compound	space group	case	theory	remark	result
gaseous SbH(iPr)2⁻	-	doublet, anion of: hydridodiisopropylantimony	ωB97X-D3(BJ)	the ion is at best metastable	Sb-H distance (center to ligand) 1.756 Å; Sb-C distance (center to ligand) 2.303 Å; C-Sb-C angle 136 degrees; smallest C-Sb-H angle 82 degrees; largest C-Sb-H angle 83 degrees
the reaction NiCp(NO)(g) + 5 H2O(g) → Ni(s) + 5 CO(g) + 15/2 H2(g) + NO(g)	-	-	ωB97M-V with measured sublimation enthalpies	this method missed its lab check	reaction enthalpy at 298 K 5.05 eV
a-In-Zn-O (cation ratio In:Zn = 1:1)	-	O atom (bonded to 4 In; 3.68 Å from the defect) at an O vacancy holding two H (charge +2; as one H on metal and a hydroxyl; the missing O was bonded to 3 In; nearest metals In at 1.9 Å, In at 2.3 Å, In at 2.7 Å, Zn at 3.3 Å and Zn at 3.4 Å)	DFT (r2SCAN)	such values missed their lab check; a learned potential made the glass; includes a lasting rearrangement of the glass; the sign means little, as η is near 1	quadrupole coupling C_Q of ¹⁷O -0.84 MHz; field-gradient asymmetry η 0.99
OH-covered β-Ga₂O₃(010) (terminal hydroxyl density 5.8 nm⁻², bridging hydroxyl density 5.8 nm⁻²)	-	F atom (bonded to Mo; F-Mo 1.83 Å; one of 2 alike) of intact adsorbed MoF6, surface concentration Γ = 0.73 nm⁻²	PBEsol ΔSCF on r2SCAN+rVV10 geometries	its lab check passed, but had no case like this; at best metastable, as a reacted form is lower; a bond of the surface opens; less sure, as electrons probably drifted into a level that the hole pulls down	core-level F 1s binding energy (from the vacuum level of the adsorbate-free surface, calibrated to one measured line) 690.55 eV
zinc-blende BN	-	C–vacancy complex (C_{B}–Va_{B}), charge 0, spin 1, about Cs symmetry, nucleus: B with 4 N at 1.52 to 1.59 Å, 3.05 Å from the atom with the most spin, mean of 2 alike	hybrid DFT (HSE06)	in a test radical the isotropic part was over 25% off the all-electron value	isotropic ¹¹B hyperfine coupling a -7.25 MHz; axial ¹¹B hyperfine coupling b (A∥ = a + 2b) 1.40 MHz
TiO(CH3CH(CH3)O) adsorbed on N/Ti-terminated TiN(100)	-	-	rev-vdW-DF2	-	shortest bond from adsorbate Ti to surface N 1.87 Å; shortest bond from adsorbate Ti to surface Ti 2.79 Å; shortest bond from adsorbate O to surface Ti 1.91 Å; C-C bond length within the adsorbate 1.52 Å; longest Ti-O bond length within the adsorbate 1.95 Å; C-O bond length within the adsorbate 1.42 Å
heavily Ge-doped γ-InSe (R3m), [Ge] = 3.4×10²⁰ cm⁻³ (2% of In sites)	-	bulk vdW solid, neutral dopant array, site coordinated by 3 Se plus 1 In in the upper half of the layer (z), undoped-host lattice parameters from r2SCAN+rVV10, site point group 3m, SOC off	LAK on r2SCAN+rVV10 geometries	not checked against measurements	calculated band gap of the undoped host 1.159 eV
hydroxylated α-Al2O3(0001), with 15.3 bridging OH per nm²	-	band of the O-H stretch of hydrogen-bonded OH bonded to two Al (2 modes per cell) at the reacting site after the step O-SiMe3* + TiCl4 → O-TiCl3* + SiMe3Cl (earlier: SiMe3(NMe2) binds at O-H and loses NMe2 as HNMe2), 1.4 nm² cell	DFT-PBEsol	such values missed their lab check in r2SCAN+rVV10; the product may have lower forms	harmonic wavenumber (intensity-weighted mean) 3530 cm-1
As on Si's site with added H near the interface of HfO2/SiO2 on Si0.75Ge0.25(001) strained to Si	-	3.1 Å into the Si0.75Ge0.25 from interface 1, the upper (001) face of Si0.75Ge0.25 against SiO2	hybrid DFT (HSE06)	one site in one model; shallow levels aren't counted; the passivant doesn't stay bonded at the defect	stable charge across the gap of Si0.75Ge0.25 0.00 e
zinc-blende InP	F-43m	C on P's site next to O on P's site, charge 0, Cs symmetry, atom: the defect's C, with 4 In as neighbours	DFT (r2SCAN)	the structure may be metastable in r2SCAN	on-site force constant (stiffest axis, with all other atoms held) 13.5 eV/Å²; on-site force constant (middle axis, with all other atoms held) 11.8 eV/Å²; on-site force constant (softest axis, with all other atoms held) 9.72 eV/Å²
a-In-Zn-O (cation ratio In:Zn = 1:3)	-	O atom (bonded to 1 In and 4 Zn; 3.26 Å from the defect) at an O vacancy (charge 0; the missing O was bonded to 1 In and 3 Zn; nearest metals In at 1.7 Å, Zn at 1.8 Å, Zn at 2.1 Å, Zn at 2.5 Å and In at 3.3 Å)	DFT (r2SCAN)	not checked against measurements; a learned potential made the glass; it may ionize in a larger cell; with the core hole its sign may differ	initial-state O 1s binding-energy shift (relative to its element's mean in the defect-free film) 0.03 eV; initial-state O 1s binding-energy shift (relative to the same atom without the defect) -0.12 eV
NiSi(010) (clean surface, Pnma indexing, b = shortest axis)	-	surface Ni atom (bonded to H and 4 Si, and to C and B of the adsorbate; 0.2 Å above the adsorbate-free surface's top heavy atom) beside intact adsorbed BMe3, surface concentration Γ = 0.89 nm⁻²	PBEsol ΔSCF on r2SCAN+rVV10 geometries	its lab check passed, but had no case like this; the thin slab distorts; the surface is metastable, as it has a lower form; its calibration, in a metal, may not carry over	core-level Ni 2p3/2 binding energy (from the Fermi level, calibrated to one measured line) 853.12 eV
amorphous InGaZnO_x (In/Ga/Zn molar ratio 3/1/1)	-	O atom (bonded to 2 In, 1 Ga and 1 Zn; 2.56 Å from the defect) at an O vacancy holding one H (charge +1; as H on metal; the missing O was bonded to 2 In and 1 Ga; nearest metals Ga at 1.8 Å, In at 2.1 Å, In at 2.6 Å, In at 3.2 Å and In at 3.7 Å)	HSE06 on r2SCAN geometries	such values missed their lab check; a learned potential made the glass	quadrupole coupling C_Q of ¹⁷O 2.48 MHz
ordered Hf₀.₅Zr₀.₅O₂	Pc, #7	Ga–Ta complex (Ga_{Hf}–Ta_{Hf}), polar orthorhombic phase, Hf and Zr in alternate (001) planes, charge +1, spin 1/2, about C1 symmetry, nucleus: O with 1 Ga at 2.02 Å, 1 Zr at 2.35 Å and 1 Hf at 2.37 Å, with the most spin	hybrid DFT (HSE06)	a lower, rearranged state exists	isotropic ¹⁷O hyperfine coupling a -49.2 MHz; axial ¹⁷O hyperfine coupling b (A∥ = a + 2b) -122 MHz; quadrupole coupling eQVzz/h of ¹⁷O -13.0 MHz; field-gradient asymmetry η 0.34; net spin on the atom (in its Voronoi cell) 0.813 electrons; net s spin on the atom (in its PAW sphere) 0.012 electrons
Si(111) surface with each topmost Si atom bonded to one H atom	-	etch step (*Si)3Si• + C2F6(g) → (*Si)3SiF + CF3(CF2)(g) (the dangling bond taking F from C2F6), in-plane cell area of 1.15 nm²	r2SCAN+rVV10	this method missed its lab check on barriers; semilocal DFT tends to lower or remove radicals' barriers	activation barrier (from the adsorbed state) 1.05 eV; transition-state energy (relative to the separated reactants) 0.88 eV; reverse barrier (from the adsorbed products) 1.61 eV; overall barrier (largest rise from any state to a later one, desorption included) 1.05 eV
the third transition state in the aqueous cleavage of the Ge-O bond of Ge(OH)3-OSiH3 (a cluster model of SiGe's oxide) by acid hydrolysis with H3O⁺	-	4 further explicit waters, etchant at 1 mol/L, associative path; at this point: H transfer	ωB97M-V/SMD//B3LYP-D4	-	Ge-O Wiberg bond order (bond to the leaving group) 0.36; intrinsic atomic orbital charge on the central Ge 1.75 e; intrinsic atomic orbital charge on the leaving O -0.84 e
baddeleyite-type HfO₂	-	Y–Y complex (Y_{Hf}–Y_{Hf}), charge -1, spin 1/2, about C1 symmetry, nucleus: O with 3 Hf at 2.05 to 2.16 Å, 2.63 Å from the atom with the most spin	hybrid DFT (HSE06)	a lower, rearranged state exists	isotropic ¹⁷O hyperfine coupling a -17.0 MHz; axial ¹⁷O hyperfine coupling b (A∥ = a + 2b) -15.6 MHz; quadrupole coupling eQVzz/h of ¹⁷O -1.66 MHz; field-gradient asymmetry η 0.68; net spin on the atom (in its Voronoi cell) 0.090 electrons; net s spin on the atom (in its PAW sphere) 0.003 electrons
single Mg atom adsorbed on Ru(0001) with a monolayer of H in the fcc hollow sites	-	-	r2SCAN+rVV10	this method missed its lab check on barriers; a lower route may have been missed	hopping diffusion barrier in the easiest direction 0.468 eV
RuCl₂ adsorbed on Ru/Si-terminated CsCl-type RuSi(110) precovered with 14.4 Si per nm²	-	A = 0.97 nm²	rev-vdW-DF2	the surface itself rearranges; an adsorbed state may be short-lived	net Bader charge on the adsorbate -1.77 e; work function change on adsorption 1.16 eV; highest harmonic wavenumber of the adsorbate 349 cm-1
Al₂O₃ film on the Al₀.₂₅Ga₀.₇₅N(0001) substrate	-	Ga atom (bonded to 3 N at 1.94 to 1.97 Å and 1 S at 2.27 Å; bonded to the added S; 1.5 Å into the Al0.25Ga0.75N from the interface at the N face (000-1) of Al0.25Ga0.75N) at an N dangling bond (backed by three Ga) with S in place of the N (charge 0; 0.5 Å into the Al0.25Ga0.75N from the interface at the N face (000-1) of Al0.25Ga0.75N) in a stack	r2SCAN ΔSCF on HSE06 geometries	atoms' shifts narrowly missed their lab check; one small model of the interface; the glass has partly ordered	core-level Ga 2p binding-energy shift (relative to the mean line inside the Al0.25Ga0.75N without the defect) 0.30 eV
Rh	Fm-3m, #225	cleavage along a (111) plane decorated with H interstitials, H coverage 8.0 atoms nm⁻² or 1 per 2 primitive 1×1 cells, no net cell charge, cleavage through a 2.19 Å interlayer gap	r2SCAN+rVV10 on r2SCAN geometries	-	change in the relaxed work of separation per H atom (its segregation energy from the crystal to the new surface, negative if it embrittles) -0.82 eV; relative change in the relaxed work of separation (from the pure crystal's) -19.9 %
extra Y atom in phosphosilicate glass with one P to eight Si	-	averaged over the lowest-energy site in each cell	HSE06 on r2SCAN geometries	not checked against measurements; the glass is a bond-switching model	transition level above valence band (+3/+1) 2.40 eV; transition level above valence band (+1/0) 5.38 eV
an O vacancy with added F near the interface of Si4O5N2 on Si(001)	-	1.5 Å into the amorphous Si4O5N2 from interface 1	hybrid DFT (HSE06)	one site in one model; the passivant doesn't stay bonded at the defect; not checked against measurements	binding energy (positive if bound) relative to interstitial F 4.7 Å into the amorphous Si4O5N2 (Fermi level at the CBM of Si) 0.34 eV
Nb₅B₆	Cmmm, #65	cell chosen so that a < b	DFT (r2SCAN)	not checked against measurements	Fermi surface area summed over both spins 24.3 Å⁻²; mean Fermi velocity 6.56 ×10⁵ m/s; density of states at the Fermi level 0.269 states/(eV atom)
parallel-stacked CdCl₂ (top)/HfSe₂ (bottom) bilayer in the AbC BcA configuration	-	stacking notation starts at the bottom, capitals mark anions, common in-plane lattice imposed on the layers	r2SCAN+rVV10	not checked against measurements	energy relative to AbC AbC stacking 6.51 meV per unit cell; interlayer spacing between the facing atomic planes 3.155 Å; electrostatic potential step (vacuum above minus below) 23.7 mV; interlayer shear mode of rigid layers 12.8 cm-1; interlayer breathing mode of rigid layers 29.1 cm-1; electron transfer from the lower layer to the upper -0.66 ×10¹² cm⁻²
NH on Al/Ni-terminated NiAl(110) with 5.3 preadsorbed Al(CH₃) per nm²	-	A = 0.94 nm²	r2SCAN+rVV10//rev-vdW-DF2	the same calculation in rev-vdW-DF2 missed its lab check on clean surfaces; an adsorbed state may be short-lived	formation energy (against NH3(g) and H2(g)) -0.02 eV; change in adsorption energy from the clean surface (positive if weaker) 0.33 eV
interstitial O near the interface of HfO2/SiO2 on Si(110)	-	4.1 Å into the amorphous HfO2 from interface 3, the second interface of SiO2 with HfO2, bonded to 2 Hf + 1 O at charge 0, bonded to 3 Hf at charge -2	DFT (r2SCAN)	one site in one model; one charge is only metastable; the defect moves or rebonds away from this site; its depth differs with its charge; the same calculation in HSE06 missed its lab check	transition level above valence band of Si (0/-2) -1.77 eV
zinc-blende SiC	-	C self-interstitial, spin-polarized, total moment 1 μB at charge state +1 and 2 μB at charge state 0	DFT (r2SCAN)	the spin is unsure	mass-weighted displacement ΔQ between the charge states (+1/0) 0.96 amu^½ Å; largest displacement of an atom between the charge states (+1/0) 0.06 Å
In₂O₃ in the amorphous phase	-	In atom (bonded to 6 O; 2.65 Å from the defect) at an O vacancy (charge +2; the missing O was bonded to 4 In; nearest metals In at 2.2 Å, In at 2.6 Å, In at 2.7 Å, In at 2.8 Å and In at 3.6 Å)	DFT (r2SCAN)	such values missed their lab check, which had only other elements; a learned potential made the glass; includes a lasting rearrangement of the glass	quadrupole coupling C_Q of ¹¹⁵In 177 MHz; field-gradient asymmetry η 0.65
solution-phase reaction H₂O₂ + Ti(OH)₃(NHTiF₃) → TiF₃(OOH) + Ti(OH)₃(NH₂) (solvent: water)	-	un-ionized molecules at 1 M in pure water, without explicit solvation	DLPNO-CCSD(T)/CBS//B3LYP-D4 plus ωB97M-V/SMD solvation	checked against only a few measurements	Gibbs energy of reaction at 25 °C -105.6 kJ/mol
wurtzite AlN with Mg on 16.7% of the cation sites and Hf on 16.7% of the cation sites	-	(0001) film at +3% biaxial strain, one quasi-random Al32Mg8Hf8N48 cell, uniform polarization reversal through the layered hexagonal structure	DFT (LDA)	the same calculation in r2SCAN+rVV10 missed its lab check; real films switch at far lower fields	intrinsic coercive field from the path's steepest slope (forward) 7.9 MV/cm; intrinsic coercive field from the path's steepest slope (backward) 7.3 MV/cm
protonolysis reaction RuCl₄(g) + H₂O₂(g) → Ru(OOH)Cl₃(g) + HCl(g)	-	-	PW6B95-D3(BJ)//ωB97X-D3(BJ)	the same calculation in ωB97M-V missed its lab check on transition metals' reaction enthalpies; a ground state's spin is unsure	reaction enthalpy at 298 K 0.8 kJ/mol